Simulation summary

Nb6RhPd [Pm-3] by r2SCAN => enthalpy of formation -0.2 eV/atom
Bi3O2S3 [I4/mmm, no. 139] by r2SCAN+rVV10 => ρ 7.63 g/cm³, decomposition energy ΔEd (compound minus competing phases) 31 meV per atom, cohesive energy Ec 3.66 eV/atom
Ti4WC5 (titanium tungsten carbide) [I4/m, no. 87], spin-orbit: if heavy by Eliashberg theory (on r2SCAN's linear response, with PBEsol's spin-orbit correction) => intrinsic coherence length ξ0 (r²SCAN, SOC-corrected where applicable) 175 nm, relative width of the superconducting gap distribution on the Fermi surface in r2SCAN, with any spin-orbit coupling correction 44 %, electron–phonon coupling constant times mean square phonon energy (r2SCAN, including any spin–orbit correction) 1219 meV²
ordered GaTe0.25Se0.75 [P63mc, no. 186] by r2SCAN+rVV10 => elastic shear modulus 19 GPa, elastic modulus 47 GPa